Computed values

r2SCAN+rVV10 gives Cs2Cu2USe4 in C2/m, #12 a ⟨q_Bader⟩(Cs) of 0.77 e, a ⟨q_Bader⟩(Cu) of 0.37 e, a ⟨q_Bader⟩(U) of 1.93 e and a ⟨q_Bader⟩(Se) of -1.05 e.
DFT (r2SCAN) predicts that VRuRh in P3m1 has a ⟨q_Bader⟩(V) of 1.21 e, a ⟨q_Bader⟩(Ru) of -0.53 e and a ⟨q_Bader⟩(Rh) of -0.68 e.
r2SCAN+rVV10 predicts that Cs3Sr2Br7 in I4/mmm, #139 has a ⟨q_Bader⟩(Cs) of 0.88 e, a ⟨q_Bader⟩(Sr) of 1.56 e and a ⟨q_Bader⟩(Br) of -0.82 e.
DFT (r2SCAN) predicts that Cu2AlSe3 in Cc has a ⟨q_Bader⟩(Cu) of 0.48 e, a ⟨q_Bader⟩(Al) of 2.20 e and a ⟨q_Bader⟩(Se) of -1.05 e.